Calculated properties

According to r2SCAN, Ru occupying Al sites at the coincidence-lattice interface of RuAl(110) against Si-terminated SiC(111) of the 3C polytype (SiC strained 0.8% and -1.3% to fit a 13:20 surface-cell match at 16.1°, antisite density one per 1.64 nm²) (remark: not checked against measurements; an idealized interface, with no sites tried inside the SiC; the host has moments that may be an artifact) has an antisite free-surface segregation energy, RuAl fracture surface vs bulk RuAl substitutional site (negative if favourable) of -0.11 eV. According to r2SCAN, Si replacing Al at the coincidence heterointerface of RuAl(110) and the N-terminated (111) face of TiN (1.64 nm² of interface per solute atom, surface cell ratio 13:21, relative rotation 11.3°, residual TiN strain 1.7% / -1.2%) (remark: not checked against measurements; an idealized interface, with no sites tried inside the TiN; the host has moments that may be an artifact) has a ΔEFS of a substitutional solute, bulk RuAl site to RuAl fracture surface (negative if bound) of -0.10 eV.